{"formula": "unsupported (011) nanosheet comprising 8 cationic layers of orthorhombic Pca21-HfO2", "case": "polar axis c, with 1 × (F⁻ added on the positive face and O replaced by F on the negative face) per 37 Å² cell", "xc": "HSE06 on r2SCAN+rVV10 geometries", "remark": "not checked against measurements; the k-mesh can miss a band edge", "electron affinity (from the bulk band edge, polarization's positive face) [eV]": 3.40, "electron affinity (from the bulk band edge, polarization's negative face) [eV]": 1.17}
{"formula": "amorphous In-Ga-Zn-O (In:Ga:Zn = 1:3:2)", "case": "O atom (bonded to 1 In and 2 Ga; 2.94 Å from the defect) at interstitial H (charge -1; as H on metal; nearest metals Zn at 1.8 Å, In at 1.9 Å, Ga at 2.7 Å, In at 3.2 Å and Ga at 3.2 Å)", "xc": "r2SCAN", "remark": "such values missed their lab check; a learned potential made the glass; usually not the lowest form at this charge", "quadrupole coupling C_Q of ¹⁷O [MHz]": 5.53, "field-gradient asymmetry η": 0.83}
{"formula": "an isolated pair of neutral Cu and Ta atoms", "case": "lowest electronic state found, classical scattering by the repulsive part of the potential, by centre-of-mass energy", "xc": "scalar-relativistic LDA", "remark": "not checked against measurements", "momentum-transfer cross section (at 100 eV) [Å²]": 4.07, "momentum-transfer cross section (at 300 eV) [Å²]": 2.68, "momentum-transfer cross section (at 1000 eV) [Å²]": 1.57, "momentum-transfer cross section (at 3000 eV) [Å²]": 0.886}
{"formula": "4H-silicon carbide", "case": "Na substituting for Si, 4H polytype, quasi-cubic (k) Si site, charge -3", "xc": "r2SCAN", "on-site force constant of Na (softest direction) [eV/Å²]": 9.4, "on-site force constant of Na (intermediate direction) [eV/Å²]": 10.6, "on-site force constant of Na (stiffest direction) [eV/Å²]": 10.6}
{"formula": "surface reaction Mo(NH2)Cl3(ads) → MoCl3(ads) + NH2(ads) on Mo/N-terminated β-Mo2N(001)", "xc": "RPBE//rev-vdW-DF2", "remark": "this method puts whole depositions too far uphill", "reaction energy (each species adsorbed separately) [eV]": 0.69}
{"formula": "one I-for-Al substitution 2.9 Å deep in NiAl(100) with Al termination", "xc": "r2SCAN+rVV10 on rescaled rev-vdW-DF2 geometries", "remark": "the same calculation in rev-vdW-DF2 missed its lab check on pure metals", "segregation energy (from the like site 5.7 Å deep, negative if this site is favored) [eV]": -0.27}
{"formula": "monoclinic (P21/c) ZrO2 with Al on 6.25% of the cation sites and F on 3.12% of the anion sites", "case": "stress-free, one quasi-random Zr30Al2O62F2 cell", "xc": "r2SCAN+rVV10", "mean Bader charge of Al [e]": 2.60, "mean Bader charge of Zr [e]": 2.68, "mean Bader charge of O [e]": -1.35, "mean Bader charge of F [e]": -0.86}
{"formula": "Au", "sg": "Fm-3m", "case": "Pd on Au's site at the coherent twin boundary on (111)", "xc": "PBEsol on rescaled r2SCAN geometries (VASP)", "remark": "not checked against measurements", "segregation energy (on the site nearest the fault plane, negative if bound) [eV]": 0.040, "segregation energy (on the lowest site near the fault, negative if bound) [eV]": 0.024}
{"formula": "amorphous InGaZnO4 of low density (4.75 g/cm³)", "case": "Ga atom (neighbours O at 1.82, 1.86, 1.87 and 1.87 Å; nearest metal Ga at 2.85 Å; 4.71 Å from the defect) at an O vacancy (charge +1; the missing O was bonded to 1 In, 1 Ga and 1 Zn; nearest metals Zn at 1.9 Å, In at 2.1 Å, Ga at 2.1 Å, Ga at 3.1 Å and Zn at 3.7 Å)", "xc": "LAK on r2SCAN geometries", "remark": "a learned potential made the glass; this form is never the stable one in HSE06", "net s spin on the atom (in its PAW sphere) [electrons]": 0.002, "net p spin on the atom (in its PAW sphere) [electrons]": 0.004, "net d spin on the atom (in its PAW sphere) [electrons]": 0.001}
{"formula": "dissociation of adsorbed SiF3 into adsorbed SiF2 and F on Ni/Si-terminated NiSi(010) (b < a < c setting)", "xc": "harmonic transition-state theory on RPBE//rev-vdW-DF2", "log10 of the forward rate constant in s⁻¹ (200 °C)": 7.6, "log10 of the forward rate constant in s⁻¹ (300 °C)": 8.5, "log10 of the forward rate constant in s⁻¹ (400 °C)": 9.1, "log10 of the backward rate constant in s⁻¹ (300 °C, per site at unit coverages)": 6.4}
{"formula": "trimethyl(pyrrolidino)silane adsorbed on α-cristobalite SiO2(101) with 2.4 OSiMe3 and 2.4 OH per nm²", "case": "coverage 0.61 per nm², intact", "xc": "RPBE-D3//r2SCAN+rVV10", "remark": "not checked against measurements; distant slab atoms move, so it may depend on the cell's size; one of several forms of this termination", "adsorption energy (negative if bound) [eV]": -0.65}
{"formula": "H-terminated Si(110) (one H per surface Si atom)", "case": "etch step (*Si)(*SiH)2SiH + HCl(g) → (*Si)(*SiH)SiHCl + *SiH2 (HCl breaking the Si-Si chain bond), 1.25 nm² cell", "xc": "r2SCAN+rVV10", "remark": "not checked against measurements", "adsorption energy before reaction (negative if bound) [eV]": -0.14, "reaction energy (from the separated reactants to the product) [eV]": 0.13}